Computed values

Task: estimate the optB88-vdW//r2SCAN+rVV10 result for the reaction C6H6N* + H2 → aniline + H* at a full inhibitor layer of aniline (bound by aniline + OH* → C6H6N* + H2O; 3.8 per nm²) on OH-terminated disordered RuO2 layer on Ru(0001) at 3.8 OH/nm², modelling native ruthenium oxide (supercell area of 1.57 nm²) (remark: r2SCAN+rVV10 missed its lab check on layers' densities and losses; its electronic state is in doubt; one patch of a glass that a learned potential made).
Answer: Ea from the adsorbed state 0.59 eV, transition-state energy referenced to the reactants at infinite separation 0.51 eV, final-state energy with products adsorbed, relative to reactants at infinite separation -1.12 eV, energy of the separated products relative to the separated reactants 0.92 eV and product desorption energy 2.04 eV

Task: estimate the rev-vdW-DF2//r2SCAN+rVV10 result for the reaction N-H* + MoO2Cl2 → N-MoOCl2(OH)* at a full inhibitor layer of butanethiol (bound by BuSH + NH2* → C4H9S* + NH3; 3.4 per nm²), less one molecule per cell, on silicon (100)-(2×1) surface in which every dimer carries one NH2 group and one hydrogen atom (NH2 always on the same side of the row) (supercell area of 1.18 nm²) (remark: not checked against measurements).
Answer: transition-state energy referenced to the reactants at infinite separation 0.61 eV, Ea from the adsorbed state 1.66 eV, TS energy on the inhibited surface relative to that on the uninhibited surface, each at its best site 1.20 eV and final-state energy with products adsorbed, relative to reactants at infinite separation -0.47 eV

Q: What does transition-state theory on optB88-vdW//r2SCAN+rVV10 give for the reaction O-H* + Ru(EtCp)2 → O-Ru(EtCp)* + EtCpH (Ru(EtCp)2 = bis(ethylcyclopentadienyl)ruthenium) at a full inhibitor layer of (dimethylamino)trimethylsilane (bound by SiMe3(NMe2) + H* → SiC3H9* + C2H7N; 2.8 per nm²), less one molecule per cell, on hydroxylated (0001) surface of wurtzite ZnO with 5.6 bridging OH groups per nm² (at a gas pressure of 10 Pa, in a 1.44 nm² simulation cell) (remark: not checked against measurements; an unconfirmed saddle; the polar slab has an unscreened field; with estimated vibrations)?
A: The Arrhenius parameter Ea for the rate constant from the adsorbed state at 250 °C is 2.22 eV, the log10(k/s⁻¹) from the adsorbed state at 250 °C is -8.5, the log10 of the backward rate constant (s⁻¹) at 250 °C is 9.1 and the log10 of the reactive uptake coefficient at 250 °C is -16.1.

Q: What does transition-state theory on optB88-vdW//r2SCAN+rVV10 give for tetrakis(dimethylamido)hafnium adsorbed on a full inhibitor layer of butylsilane (bound by SiH3(nBu) → SiC4H11* + ½ H2; 4.7 per nm²) on pristine W(110) (at a gas pressure of 10 Pa, in a 1.48 nm² simulation cell) (remark: not checked against measurements; with estimated vibrations)?
A: The log10 θeq of the intact molecule at 250 °C, neglecting reactions is -7.9.

Q: What does HSE06-D3(BJ)//r2SCAN+rVV10 give for the reaction O-[C5H10F3Si]* + MoO2Cl2 → O-MoOCl2(O[C5H10F3Si])* at a full inhibitor layer of (dimethylamino)dimethyl(3,3,3-trifluoropropyl)silane (bound by SiMe2(C2H4CF3)(NMe2) + H* → SiC5H10F3* + C2H7N; 1.8 per nm²) on a-Al2O3 slab with 7.2 surface OH per nm² (supercell area of 1.11 nm²) (remark: not checked against measurements; one patch of a glass that a learned potential made; the slab has a lower form)?
A: The transition-state energy referenced to the reactants at infinite separation is 0.66 eV, the Ea from the adsorbed state is 1.16 eV and the final-state energy with products adsorbed, relative to reactants at infinite separation is -0.78 eV.

Task: estimate the r2SCAN+rVV10 result for the reaction Mo(PhEt)2 → C16H19Mo* + H* (by C-H scission; Mo(PhEt)2 = bis(ethylbenzene)molybdenum) on pristine Cu(111) (supercell area of 1.48 nm²) (remark: this method missed its lab check on barriers; a structure isn't fully relaxed; the path was followed in a higher electronic state; the saddle may be that of another motion).
Answer: transition-state energy referenced to the reactants at infinite separation 0.00 eV

Q: What does r2SCAN+rVV10 give for the reaction Co(C5H5)* + H2 → CoH* + CpH on methylated amorphous SiO2 (a model of SiOCH), with 2.8 Si-CH3 and 1.4 OH per nm², carrying the product of O-H* + CoCp2 → O-Co(C5H5)* + CpH (1.45 nm² cell) (remark: not checked against measurements; a spin crossing wasn't calculated; one patch of a glass that a learned potential made; the precursor's own reaction is doubtful; the slab may have a lower form)?
A: The Ea from the adsorbed state is 0.72 eV and the transition-state energy referenced to the reactants at infinite separation is 0.39 eV.

Task: estimate the transition-state theory on optB88-vdW//r2SCAN+rVV10 result for the reaction O-H* + HfCl4 → O-HfCl3* + HCl at a full inhibitor layer of 3-hexyne (bound by hexyne + H* → C6H11*; 2.8 per nm²) on model native oxide of Cu: Cu2O(100), bridging OH coverage 5.6 per nm² (at a gas pressure of 10 Pa, in a 1.43 nm² simulation cell) (remark: not checked against measurements; a higher saddle may lie on the way; an unconfirmed saddle; the rate leaves out the wait in a deeper state, so may be far too fast; with estimated vibrations).
Answer: Arrhenius parameter Ea for the rate constant from the adsorbed state at 250 °C 0.79 eV, log10(k/s⁻¹) from the adsorbed state at 250 °C 5.5 and log10 of the reactive uptake coefficient at 250 °C -2.2

Task: estimate the transition-state theory on optB88-vdW//r2SCAN+rVV10 result for the reaction O-H* + HfCp(OMe)3 → O-Hf(C5H5)(OMe)2* + MeOH (HfCp(OMe)3 = (cyclopentadienyl)trimethoxohafnium) at a full inhibitor layer of (dimethylamino)trimethylsilane (bound by SiMe3(NMe2) + H* → SiC3H9* + C2H7N; 2.5 per nm²) on a-HfO2 slab with 6.7 surface OH per nm² (at a gas pressure of 10 Pa, in a 1.19 nm² simulation cell) (remark: not checked against measurements; one patch of a glass that a learned potential made; with estimated vibrations).
Answer: Arrhenius parameter Ea for the rate constant from the adsorbed state at 250 °C 1.13 eV, log10(k/s⁻¹) from the adsorbed state at 250 °C -3.7, log10 of the backward rate constant (s⁻¹) at 250 °C 11.3 and log10 of the reactive uptake coefficient at 250 °C -12.0

Task: estimate the ωB97M-V//r2SCAN+rVV10 result for the reaction O-H* + MoF6 → O-MoF5* + HF on GaN(0001), with OH on three in four of the top Ga atoms and H2O on the rest (1.05 nm² cell) (remark: r2SCAN+rVV10 missed its lab check on barriers; a higher saddle may lie on the way; the polar slab has an unscreened field; the slab has a lower form).
Answer: transition-state energy referenced to the reactants at infinite separation -0.99 eV

Q: What does transition-state theory on optB88-vdW//r2SCAN+rVV10 give for tetrakis(dimethylamido)hafnium adsorbed on bare tetragonal W2N(001) (β-Mo2N structure type) (at a gas pressure of 10 Pa, in a 1.46 nm² simulation cell) (remark: not checked against measurements; its electronic state is in doubt; the slab has a lower form)?
A: The log10 θeq of the intact molecule at 250 °C, neglecting reactions is 0.0.

Q: What does r2SCAN+rVV10 give for tricarbonyl(trimethylenemethane)ruthenium adsorbed on a full inhibitor layer of diethyl sulfide (bound by Et2S → C2H5S* + C2H5*; 2.2 per nm²), less one molecule per cell, on pristine TiN(100) (supercell area of 1.78 nm²) (remark: not checked against measurements)?
A: The adsorption energy for molecular (undissociated) adsorption, negative if favourable is -1.13 eV.